Simulation summary

monoclinic Y₅S₆ (C2/m, #12) was studied in MACE-MPA-0 (machine-learned potential), where its lowest zone-center optical phonon frequency (negative if imaginary) equals 94.31 cm^-1.

Within PBEsol, rhombohedral RaPtBr₆ (R-3m, #166) is found to have a hole eff. mass (directional harmonic avg.) of 1.200 m₀.

Within r²SCAN, Al_{C} (site 1 of 2) in monoclinic Y₂C₃N₆ (C2/m, #12) (1/9 substitution) is found to have a substitutional energy of 1.85 eV.

tetragonal Zr₄N₅ (I4/m, #87) was studied in PBEsol, where its enthalpy of formation equals -1.70 eV per atom.